Calculated properties

Ba1 C1 F1 (010) surface [C2/m, No. 12], 8.7 Å film; HISS; E$_{vac}$ − E$_{CBM}$: 0.74 eV
Mg2 Mn1 S6 Sc2, film, in (110) orientation,, about 10 Å thick (on the ordered crystal's own axes), with Te for the outermost S; mBEEF; E$_{vac}$ − E$_{CBM}$: 4.36 eV
Cd4 Hg1 S3 Te2 (010) surface [Cm, No. 8], 6.5 Å film; r2SCAN+D4; E$_{vac}$ − E$_{CBM}$: 3.86 eV
ordered Mg$_{0.2}$Cd$_{0.8}$O (100) surface [I$\bar{4}$, No. 82], 3.9 Å film; vdW-DF-cx; E$_{vac}$ − E$_{CBM}$: 4.87 eV
O4 Ti1 V1 (010) surface [Pmc2$_{1}$, No. 26], 8.7 Å film; r2SCAN; E$_{vac}$ − E$_{CBM}$: 5.34 eV
Ba1 Ca1 P2 Zn1 (100) surface [Cmc2$_{1}$, No. 36], 6.3 Å film; optPBE-vdW; E$_{vac}$ − E$_{CBM}$: 3.08 eV
RbK2P [Fm-3m], (110) surface, 14.0 Å film; PBEsol; E$_{vac}$ − E$_{CBM}$: 2.16 eV
scheelite YNbO$_{4}$ (001) surface, 8.2 Å film; PBEsol; E$_{vac}$ − E$_{CBM}$: 3.56 eV
C1 Hf2 N4 (11$\bar{2}$0) surface [P$\bar{3}$m1, No. 164], 5.3 Å film; HISS+SOC; E$_{vac}$ − E$_{CBM}$: 2.78 eV
S3 Sc2 (010) surface [C2/c, No. 15], 10.8 Å film; N12; E$_{vac}$ − E$_{CBM}$: 4.03 eV
Cd1 Se1 Te2 Zn2 (100) surface [I$\bar{4}$m2, No. 119], 4.3 Å film; PBEsol; E$_{vac}$ − E$_{CBM}$: 3.46 eV
Cl3 Fr1 Tl1, film, in (110) orientation,, about 8 Å thick, with I for the outermost Cl; mBEEF; E$_{vac}$ − E$_{CBM}$: 5.02 eV